GGA-PBE predicts that the (110) surface of ScTaGe4 (F222) (8.9 Å film) has a work function of 3.85 eV.
r2SCAN meta-GGA gives a neutral C monovacancy in TaNbC (P3m1) (27-atom supercell) a mean outward shift of the defect site's first shell of neighbours of 0.046 Å and a largest shift of a host atom of 0.049 Å.
PET-MAD-S 1.6 (machine-learned potential) predicts that a free-standing 2D crystal of In4AlGaSe6 has an energy of mixing from In2GaSe3 and In2AlSe3 as such sheets of 0.823 meV/atom.
MACE-MPA-0 (machine-learned potential) gives Hf2ZrCN2 (I4/mmm) an elastic constant C44 of 149.8 GPa.
HSE06@PBE predicts that hexagonal lanthanum sesquioxide (P-3m1) has a calculated band gap of 5.69 eV. Measurements on it find a band gap of 6.0 eV (indirect, approximate).
Stillinger-Weber (force field) predicts that Cd2Hg2ZnTe5 (R3m) has a bulk modulus of 45 GPa.
rev-vdW-DF2 predicts that InGa5Te6 (Cm) (remark: doubtful: it includes the strain energy of another functional's geometry) has a formation energy of -0.31 eV/atom.
r²SCAN0 gives K6Si2O7 (P2_1/c) a calculated widest gap near the Fermi level of 6.316 eV and a calculated gap between filled and empty levels of 6.316 eV.
GGA-PBEsol predicts that a neutral Mn monovacancy in Cu2Sb-type manganese aluminum germanide (P4/nmm) (24-atom supercell) has a density of states within about 0.4 eV of the Fermi level of 0.479 states/eV per atom, a spin polarisation near the Fermi level of -21.59 %, a net spin moment of the cell of 12.58 μB and a largest spin moment on one atom of 2.142 μB.
DFT-LDA predicts that In3GaSe2S2 (P3m1) has a volume of 25.6 Å³/atom.
WC gives a neutral vanadium monovacancy in CV2 (P-3m1) (27-atom supercell) a density of states within about 0.4 eV of the Fermi level of 0.668 states/eV per atom.
DFT-LDA predicts that Al4NAs2Sb (Pmm2) has a density of states within about 0.4 eV of the Fermi level of 0.094 states/eV per atom.